DFT (r2SCAN) predicts that orthorhombic Ca2Pd2Ga (Immm) has a shear modulus of 30 GPa and a Young's modulus of 78 GPa.
DFT (PBEsol) gives monoclinic La2CeYTi2O10 (Pm) a shear modulus of 56 GPa and a Young's modulus of 147 GPa.
DFT (r2SCAN) predicts that ErHfN2 (I41/amd) has a shear modulus of 171 GPa and a Young's modulus of 412 GPa.
r²SCAN+D4 predicts that orthorhombic YTe3 (Cmcm) has a shear modulus of 24 GPa and a Young's modulus of 60 GPa.
DFT (r2SCAN) predicts that ScMg2Ir2 (I4/mmm) has a shear modulus of 63 GPa and a Young's modulus of 157 GPa.
DFT (r2SCAN) gives SrMo2Si2C (P4/mmm) a shear modulus of 106 GPa and a Young's modulus of 257 GPa.
r²SCAN+rVV10 predicts that cubic In3Ga3Al2As8 (I-43m) has a shear modulus of 38 GPa and a Young's modulus of 97 GPa.
DFT (r2SCAN) gives hexagonal Ni2SnSb (P-6m2) a shear modulus of 60 GPa and a Young's modulus of 155 GPa.
r²SCAN+rVV10 predicts that trigonal ThHf2Se6 (P-31m) has a shear modulus of 18 GPa and a Young's modulus of 46 GPa.
DFT (r2SCAN) predicts that LiSrYMg3N4 (P3m1) has a shear modulus of 81 GPa and a Young's modulus of 197 GPa.
DFT (r2SCAN) predicts that tetragonal CrIr3 (I4/mmm) has a shear modulus of 207 GPa and a Young's modulus of 507 GPa.
DFT (r2SCAN) gives orthorhombic CsSm2AgSe4 (Cmcm) a shear modulus of 23 GPa and a Young's modulus of 58 GPa.
DFT (r2SCAN) predicts that Zr4Si4As2SeS (Amm2) has a shear modulus of 71 GPa and a Young's modulus of 178 GPa.
DFT (r2SCAN) predicts that triclinic Ga9Al7O24 (P1) has a shear modulus of 90 GPa and a Young's modulus of 235 GPa.
DFT (r2SCAN) predicts that tetragonal HfTi2N3 (I4/mmm) has a shear modulus of 182 GPa and a Young's modulus of 447 GPa.
DFT (r2SCAN) predicts that Hf2ZrNbWC5 (P63mc) has a shear modulus of 202 GPa and a Young's modulus of 490 GPa.
r²SCAN+rVV10 gives rhombohedral TlBiMn2O6 (R3) a shear modulus of 31 GPa and a Young's modulus of 75 GPa.
r²SCAN+U predicts that triclinic VP2O7 (P-1) has a shear modulus of 41 GPa and a Young's modulus of 94 GPa.
r²SCAN+U+rVV10 predicts that orthorhombic CuSi2O5 (Pnma) has a shear modulus of 43 GPa and a Young's modulus of 107 GPa.
DFT (r2SCAN) gives monoclinic HfZrO4 (P21) a shear modulus of 112 GPa and a Young's modulus of 287 GPa.
DFT (r2SCAN) predicts that tetragonal SrB2C2 (I4/mcm) has a shear modulus of 97 GPa and a Young's modulus of 235 GPa.
r²SCAN+rVV10 gives trigonal B14As3P11 (P3m1) a shear modulus of 166 GPa and a Young's modulus of 373 GPa.
DFT (r2SCAN) predicts that monoclinic CaPb2O2Br2 (C2/m) has a shear modulus of 12 GPa and a Young's modulus of 31 GPa.
DFT (r2SCAN) predicts that triclinic Zn8GaGe7N16 (P1) has a shear modulus of 91 GPa and a Young's modulus of 234 GPa.